DFT results

[r²SCAN] C diffusion along the coincidence interface of Ru(0001) with Ta-terminated WC-type TaN(0001), coincidence-site match of 16:13 surface cells, θ = 13.9°, TaN strain 2.2%, 2.2% (remark: this method missed its lab check; an idealized interface): E_m of interstitial C along [2-1-10] = 2.88 eV, E_m of interstitial C along [01-10] = 2.88 eV
[r²SCAN+rVV10] C diffusion in bulk Ir (remark: the same calculation in r2SCAN missed its lab check): E_m of interstitial C = 1.61 eV
[r²SCAN] C diffusion along the Σ13 (320)[001] symmetric tilt grain boundary in fcc Cu (remark: this method missed its lab check): E_m of interstitial C along [001] = 0.75 eV, E_m of interstitial C along [2-30] = 1.23 eV